Computed values

crystal; space group; system; theory; remark; activation energy for net-transport (not tracer) diffusion of Ti along the b axis at 300 °C [eV]; log10 D_Ti (cm²/s) at 100 °C, ∥ b, net transport, not tracer; log10 D_Ti (cm²/s) at 300 °C, ∥ b, net transport, not tracer; log10 D_Ti (cm²/s) at 400 °C, ∥ b, net transport, not tracer
TiSi2; Fddd; 0.2 at.% excess Si, with a the shortest axis and c the longest; RPBE + transition-state theory with r2SCAN vibrations; "the same calculation in r2SCAN missed its lab check on diffusion in compounds; leaves out a mechanism that could be faster; a lower path may exist"; 4.00; -56.1; -37.2; -32.0
titanium monosilicide; Pnma; at stoichiometry; RPBE + transition-state theory with r2SCAN vibrations; "the same calculation in r2SCAN missed its lab check on diffusion in compounds; leaves out a mechanism that could be faster; a lower path may exist"; 4.68; -63.2; -41.1; -35.0